Simulation summary

Crystal, Space group, System, Theory, Total spin-up minus spin-down population of the O atoms [electrons], Total spin-up minus spin-down population of the S atoms [electrons], Total spin-up minus spin-down population of the Zr atoms [electrons]
monoclinic ZrO2, P21/c, "S on O's site, charge -1, spin 1/2, on the O site with 3 Zr at a mean 2.09 Å, about C1 symmetry", HSE06, 0.28, 0.01, 0.71